Br3PbTl (space group Pm-3m, #221) / PBEsol / density 5.473 g/cm³ / mean distance to the nearest neighbour 3.154 Å / lattice constant a 5.825 Å / mean distance from the Tl site to its 12 nearest neighbours 4.119 Å
Cr3La2Na2O10 (space group Immm, #71) / r2SCAN / largest spin moment on one atom 2.250 μB